Computed values

[GGA-PBEsol] Sc-substituted Pbca ZrO2 (antipolar orthorhombic), Sc/(all cations) = 12.5%, compensating O vacancy site fraction = 3.12%, polar-phase (001) in-plane lattice, ε_∥ = 0%, this phase in its lowest-energy epitaxial orientation, single quasirandom Zr28Sc4O62 supercell (remark: not checked against measurements): calculated bandgap energy (counting any defect levels) = 3.6 eV